DFT-r2SCAN gives MnZr$_{2}$Mg$_{2}$ (space group I4/mmm) a theoretical band gap of 0.00 eV.

rVV10 predicts that C2N2Te3 (space group Pnma) (at 0.5 GPa) has a theoretical band gap of 1.24 eV.

DFT-HSE06 predicts that NiCo$_{3}$Ta$_{2}$Si$_{4}$ (space group C222) (same cell size and shape as Hf$_{2}$Co$_{3}$NiSi$_{4}$) has a theoretical band gap of 0.00 eV.

In the lab, Sb2O3 (senarmontite, Fd-3m) shows a band gap of 4.2 eV. HSE06@PBE predicts that Sb2O3 (space group P21/c) has a theoretical band gap of 3.12 eV.

rev-vdW-DF2 gives Au$_{2}$CaGeS$_{2}$Se$_{2}$ (space group C2) ((100)-plane biaxial strain: -1.2%) a theoretical band gap of 1.01 eV.

In the lab, PbCO3 (Pnma) shows a band gap of 4.4 eV. DFT-HSE06 predicts that lead carbonate (PbCO$_{3}$) (space group R32) has a theoretical band gap of 4.49 eV.

DFT-HSE06 predicts that SnNi$_{2}$Sr$_{2}$Si$_{3}$ (space group Cm) ([100] axis strained uniaxially by +0.75%) has a theoretical band gap of 0.00 eV.

HSEsol predicts that ZrSi$_{5}$N$_{8}$ (space group F$\bar{4}$3m) (same cell size and shape as GeSi$_{5}$N$_{8}$) has a theoretical band gap of 4.62 eV.

DFT-PBEsol gives VNi5Cu2 (space group I4/mmm) (+1.2% biaxial strain in the (001) plane) a theoretical band gap of 0.00 eV.

optB88-vdW gives ZnCdS$_{2}$ (space group P3m1) a theoretical band gap of 1.32 eV.

HISS gives CoMn$_{2}$S$_{2}$O$_{4}$ (space group Cm) (+1.6% strain along [010], no Poisson relaxation) a theoretical band gap of 0.00 eV.

DFT-HSE06 gives In$_{8}$Rh$_{4}$Ni$_{2}$SrBa (space group P2/m) a theoretical band gap of 0.00 eV.

Experiment gives unstrained Ru3Nb (phase not stated) a band gap of 0 eV (a metal, no gap). DFT-r2SCAN gives L12 Ru$_{3}$Nb (space group Pm$\bar{3}$m) ([110] axis strained uniaxially by -2.4%) a theoretical band gap of 0.00 eV.

DFT-PBEsol gives TbTeF (space group P4/nmm) a theoretical band gap of 0.00 eV.

PBEsol+DMFT predicts that NbTa$_{2}$HfC$_{3}$ (space group R3m) has a theoretical band gap of 0.00 eV.

DFT-PBEsol gives Pd$_{12}$W (space group Im$\bar{3}$) a theoretical band gap of 0.00 eV.